First-principles data

## YCr(BO3)2 [R-3, no. 148]
Boltzmann equation in r2SCAN+U results
remark: without scattering by spins
ratio of maximum to minimum directional lattice thermal conductivity at 300 K from the Boltzmann transport equation with r2SCAN+U: 1.21
r2SCAN+U phonon thermal conductivity at 300 K in the direction of poorest heat conduction: 10.7 W/m-K
κ_l,avg (300 K, phonon BTE, r2SCAN+U): 12.19 W/m-K

## SrFeTeO6 [C2, no. 5]
Boltzmann equation in r2SCAN+U results
remark: without scattering by spins
ratio of maximum to minimum directional lattice thermal conductivity at 300 K from the Boltzmann transport equation with r2SCAN+U: 1.80
lattice thermal conductivity along the least conductive direction at 300 K (BTE, r2SCAN+U): 4.17 W/m-K
r2SCAN+U direction-averaged lattice thermal conductivity κ_L at 300 K: 6.29 W/m-K

## Ca3MgFe2(CO3)6 [P-1, no. 2]
Boltzmann equation in r2SCAN+U results
remark: without scattering by spins
ratio of maximum to minimum directional lattice thermal conductivity at 300 K from the Boltzmann transport equation with r2SCAN+U: 1.28
lattice thermal conductivity along the least conductive direction at 300 K (BTE, r2SCAN+U): 3.34 W/m-K
r2SCAN+U direction-averaged lattice thermal conductivity κ_L at 300 K: 3.84 W/m-K

## α-cupric iodate
Boltzmann equation in r2SCAN+U results
remark: without scattering by spins
ratio of maximum to minimum directional lattice thermal conductivity at 300 K from the Boltzmann transport equation with r2SCAN+U: 1.83
lattice thermal conductivity along the least conductive direction at 300 K (BTE, r2SCAN+U): 1.19 W/m-K
κ_l,avg (300 K, phonon BTE, r2SCAN+U): 1.61 W/m-K
r2SCAN+U direction-averaged lattice thermal conductivity κ_L for 50 nm grains at 300 K: 1.2 W/m-K